compound & symmetry & system & lab value & theory & remark & result \\
\hline
Al4HfZrC5 & R3m & +1.5% biaxial strain in the (0001) plane & - & PET-OMat-S (machine-learned potential) & - & volume 12.3 Å³ per atom \\
tetragonal lutetium orthoniobate & P-4m2, tetragonal & - & - & PBEsol & doubtful: it includes the strain energy of another functional's geometry & energy of formation -3.12 eV per atom \\
monoclinic Sn3GeSi2N8 & Pm, monoclinic & +1.5% uniaxial strain along [010], other dimensions held & - & PET-OMat-S (machine-learned potential) & - & energy relative to the unstrained cell 2.952 meV/atom; uniaxial stress, positive in tension 4.413 GPa \\
HfTa2TiO8 & Cmmm & - & - & PBE & - & volume 11.9 Å³ per atom \\
tetragonal Co2IrPd2Si5 & P4mm, tetragonal & - & - & PBEsol & - & density of states within about 0.2 eV of the Fermi level 0.576 states/eV per atom \\
layered perovskite K2MgF4 & - & - & - & PET-MAD-S 1.6 (machine-learned potential) & - & bulk modulus 54 GPa \\
tetragonal VMoS5 & I4mm, tetragonal & at 4 GPa & - & PBE & - & change in volume -7.036 % \\
tetragonal LiAu2Sb2 & I4/mmm, tetragonal & at 1.5 GPa & - & PBE & - & lattice constant a 4.504 Å; density 8.619 g/cm³; mean distance to the nearest neighbour 2.928 Å; shortest distance from Au to its first shell of neighbours 2.789 Å; longest distance from Au to its first shell of neighbours 2.789 Å; change in volume -3.511 % \\
monoclinic Ca4Co4Si3 & C2/c, monoclinic & - & - & PBE & - & lattice constant a 20.09 Å; lattice constant b 5.633 Å; lattice constant c 7.336 Å; β of the conventional cell 108.2 ° \\
Ta2NbPAs2 & Pm & - & - & SevenNet-l3i5 (machine-learned potential) & without LO-TO splitting & top optical phonon 317 cm⁻¹ \\
cubic LaZn & Pm-3m, cubic & - & - & PBEsol & - & bulk modulus 53 GPa \\
LiInO2 & I41/amd & +3% biaxial strain in the (001) plane & - & PBEsol & doubtful & hole mass (harmonic mean over directions) 1.333 m_e \\
orthorhombic titanium monosilicide & Cmmm, orthorhombic & - & - & r²SCAN & - & density of states within about 0.2 eV of the Fermi level 0.519 states/eV per atom \\
hexagonal lithium iodate & - & +3% uniaxial strain along [0001], other dimensions held & - & HSE06 & - & calculated smallest direct gap 5.020 eV \\
tetragonal cadmium iron oxide & I41/amd, tetragonal & - & - & PBEsol & - & lowest optical phonon at the zone centre (negative if imaginary) 96.22 cm⁻¹ \\
tetrataenite (FeNi) & - & - & - & r²SCAN & - & density of states within about 0.2 eV of the Fermi level 0.603 states/eV per atom; mean Fermi velocity 5.307 10⁵ m/s; spin polarisation near the Fermi level -56.32 %; shear modulus (Hill average) 78.54 GPa; Young's modulus (Hill average) 207.4 GPa; elastic constant C11 346.2 GPa \\
trigonal ordered MoSe1.5Te0.5 & P3m1, trigonal & +1.2% biaxial strain in the (0001) plane & - & PET-OMAD-S+D3(BJ) (machine-learned potential) & - & volume 20.0 Å³ per atom \\
CuPt-type GaAs0.5Sb0.5 & - & - & - & r²SCAN & - & volume 25.8 Å³ per atom \\
Li2TaNbO6 & R-3 & +2.4% biaxial strain in the (0001) plane & - & PBEsol & - & strain normal to the (0001) plane -1.675 % \\
PbSn & F222 & -1% biaxial strain in the (100) plane & - & PET-MAD-S 1.6 (machine-learned potential) & - & volume 29.8 Å³ per atom \\
tetragonal Zr2CS2 & I4/mmm, tetragonal & - & - & r2SCAN+D3(BJ) & doubtful & lattice constant c 10.74 Å \\
tetragonal HfTiSi2O8 & I-4, tetragonal & - & - & SevenNet-0 (machine-learned potential) & - & energy of formation -2.94 eV per atom \\
rhombohedral LiFeMn2O6 & R3, rhombohedral & - & - & SevenNet-l3i5 (machine-learned potential) & without LO-TO splitting & top optical phonon 620 cm⁻¹ \\
monoclinic Ge2HfN4 & Pm, monoclinic & - & - & PET-OMat-S (machine-learned potential) & - & energy of formation -0.51 eV per atom \\
chalcopyrite AISe & - & +1% biaxial strain in the (001) plane & - & PET-OMat-S (machine-learned potential) & - & lowest optical phonon at the zone centre (negative if imaginary) 30.29 cm⁻¹ \\
orthorhombic Au3Cu3Sb2 & Pmm2, orthorhombic & - & - & PBE & doubtful: it includes the strain energy of another functional's geometry & energy of formation 0.12 eV per atom \\
Ag2In4Sn & I4mm & +2.4% biaxial strain in the (100) plane, other dimensions held & - & SevenNet-0 (machine-learned potential) & - & energy relative to the unstrained cell 6.917 meV/atom; mean in-plane stress, positive in tension 1.787 GPa \\
LiSbS2 & C2/c & +1% biaxial strain in the (100) plane & - & PBEsol & - & longest distance from Li to its first shell of neighbours 2.754 Å; strain normal to the (100) plane -0.557 % \\
rhombohedral Rb2SeCl3I3 & R3m, rhombohedral & - & - & PBEsol & - & energy of formation -1.02 eV per atom \\
cubic diamond (carbon) & - & +1.5% biaxial strain in the (001) plane & unstrained C (diamond, Fd-3m): highest zone-centre phonon 1332 cm⁻¹ (single crystal, Raman) & GFN1-xTB (tight binding) & without LO-TO splitting & top optical phonon 1295 cm⁻¹ \\
tetragonal Ca2ScTaO6 & I4/m, tetragonal & - & - & r²SCAN & - & calculated smallest direct gap 4.132 eV \\
Sn3ReS8 & P-6m2 & - & - & PBE+D3(BJ) & - & energy of formation -0.27 eV per atom \\